Calculated properties

r2SCAN meta-GGA run on Zr6FeSi2 (P31m), neutral Si vacancy, 27-atom cell finished: DOS within ~0.4 eV of E_F = 1.035 states/eV per atom
MS0 run on La2Pt2Ga3Ge3 (C2) (remark: doubtful: it includes the strain energy of another functional's geometry) finished: mixing enthalpy with respect to I4mm LaPtGa3 and I4mm LaPtGe3 = -30.81 meV/atom
DFT (PBEsol) run on Ti3Mo2Pt (P4/mmm), neutral Pt_Mo defect, supercell of 24 atoms finished: DOS within ~0.4 eV of E_F = 0.820 states/eV per atom
r2SCAN meta-GGA run on Y2Ge (P31m), Al_Ge defect (site 2 of 2), substitution level 1/9 finished: substitution energy = 1.36 eV
BEEF-vdW run on Ba2InTe4 (P21/m), neutral In-on-Te antisite (site 2 of 3), 28-atom cell, from the pure elements (remark: doubtful: it includes the strain energy of another functional's geometry) finished: formation energy = 1.73 eV
HISS run on Ba4Rh2AuZn(11-20) (P-6m2), film thickness 11.3 Å (remark: doubtful: it includes the strain energy of another functional's geometry) finished: surface formation energy = 0.46 J/m^2
DFT (PBEsol) run on ordered In0.4Al0.6P(100) (C2), film thickness 13.3 Å finished: surface formation energy = 1.12 J/m^2
vdW-DF-cx run on Lu5Sn3 (P63/mcm) finished: DOS within ~0.4 eV of E_F = 0.551 states/eV per atom
DFT (PBEsol) run on ZnInAsTe (R3m) finished: ΔH_f = -0.29 eV atom⁻¹
r2SCAN meta-GGA run on Au5Sn (R32) finished: DOS within ~0.4 eV of E_F = 0.259 states/eV per atom
DFT-LDA run on Y3GeTe2 (P-3m1), (10-10) surface, 11.0 Å film (remark: doubtful: it includes the strain energy of another functional's geometry) finished: surface formation energy = 1.24 J/m^2
HSE06 hybrid DFT run on NaNiO2(010) (P21/c), film thickness 4.5 Å finished: electron affinity (EA) = 4.04 eV
r2SCAN+D3(BJ) run on Te2Se (P63mc), sheet, thickness of 2 layers (remark: doubtful) finished: electron affinity (EA) = 5.29 eV
HSE06 hybrid DFT run on Sc2CuGa3(11-20) (P3m1), film thickness 10.5 Å (remark: doubtful: it includes the strain energy of another functional's geometry) finished: surface formation energy = 1.52 J/m^2
DFT (PBEsol) run on MnNi3Ga2 (P-3m1) finished: polycrystalline transverse sound velocity = 2.421 km s⁻¹, Θ_D (elastic) = 357.5 K
HSE06 hybrid DFT run on Sr2HfPtO6 (C2/m), neutral O vacancy (5-fold site), 30-atom cell finished: largest host-atom relaxation distance = 0.327 Å
r2SCAN+D3(BJ) run on ordered Cd0.5Hg0.5O (Pmmn) finished: density = 10.45 g/cm3, mean distance to the closest neighbouring atom = 2.351 Å, cell parameter a = 3.395 Å, lattice parameter b = 4.725 Å, lattice constant c = 6.834 Å, avg. distance from Hg to its 2 NNs = 2.363 Å
DFT (PBEsol) run on Sr3ScTi2O9 (P-3m1), F substituting for O (next to 2 Ti), 1 in 18 finished: DOS within ~0.4 eV of E_F = 0.295 states/eV per atom
r2SCAN meta-GGA run on GeTe (P3m1), sheet, 1 layer thick (remark: doubtful) finished: electron affinity (EA) = 3.47 eV [experiment: GeTe (R3m): electron affinity = 4.2 eV (2e+20 carriers per cm³, from Al-Al2O3-GeTe junction, tunnelling)]
HSE06 hybrid DFT run on Ti3SiO8 (P2/m), neutral Va_O defect (site 2 of 4), supercell of 48 atoms finished: calculated widest band gap in the vicinity of the Fermi level = 2.246 eV, calculated energy separation between the highest filled and lowest empty states = 0.814 eV, total magnetic moment per cell = 2 μB, maximum spin magnetic moment on a single atom = 0.417 μB
PET-MAD-S 1.6 (machine-learned potential) run on Nb4Te3SeS4 (Pm) (remark: doubtful: it includes the strain energy of another functional's geometry) finished: mixing enthalpy with respect to R3m NbSeS and R3m NbTeS = -2.501 meV/atom
DFT (PBEsol) run on Ru4FeAl5 (P4/mmm) finished: bulk modulus B_0 = 207 GPa
HSE06 hybrid DFT run on YBi2ScO6 (P1) finished: threshold energy for strong absorption (10 per micrometer) = 4.105 eV, reflectance at 589 nm = 15.34 %, n(589 nm) = 2.288, extinction coefficient k at 589 nm = 0.000, n(193 nm) = 2.681, extinction coefficient k at 193 nm = 1.337
r2SCAN meta-GGA run on CsRh2As2(101) (I4/mmm), film thickness 11.5 Å finished: DOS within ~0.2 eV of E_F = 0.448 states/eV per atom
r2SCAN+rVV10 run on MgLa2Y (I-4m2) (remark: doubtful: it includes the strain energy of another functional's geometry) finished: ΔH_f = 0.01 eV atom⁻¹
DFT (PBEsol) run on TaMn3 (P3m1) (remark: not the ground state; doubtful) finished: DOS within ~0.4 eV of E_F = 1.308 states/eV per atom, near-E_F spin polarization = -6.37 %, maximum spin magnetic moment on a single atom = 2.766 μB
r2SCAN+D3(BJ)-ATM run on SrMg2O3 (Immm) finished: ΔH_f = -2.96 eV atom⁻¹
r2SCAN+D3(BJ) run on MgZrNb2O8 (P2), neutral O vacancy (site 3 of 4), 48-atom cell finished: total magnetic moment per cell = 2 μB, maximum spin magnetic moment on a single atom = 0.447 μB
r2SCAN meta-GGA run on ordered Sr2.5Ca0.5Sn5 (Amm2) finished: calculated band gap = 0.00 eV
DFT (PBEsol) run on Y2Tl2SSe3 (P3m1), neutral Va_Y defect (next to 6 Se), 32 atoms per supercell, pure elements as reference finished: formation energy = 6.98 eV
r2SCAN meta-GGA run on La2FeIr4Ge3 (P-4m2), neutral Ir-on-La antisite, 30-atom cell (remark: not the ground state) finished: mean outward relaxation of the nearest neighbours around the defect = -0.053 Å, largest host-atom relaxation distance = 0.116 Å
TASK run on Na3Ba3Sb2Bi (P-62m) finished: calculated band gap = 1.87 eV